LAK predicts that CsAlSe3 [Cc] (-0.8% biaxial strain in the (001) plane) has a computed smallest direct gap of 2.457 eV. HISS+SOC predicts that Au1 Cu2 Se4 V1 [P-42m] has a computed smallest direct gap of 1.968 eV, a hole mass (harmonic mean over directions) of 0.497 m_e, a shear modulus (Hill average) of 18.91 GPa, a Young's modulus (Hill average) of 47.70 GPa, an elastic constant C11 of 64.10 GPa and an elastic constant C12 of 14.36 GPa.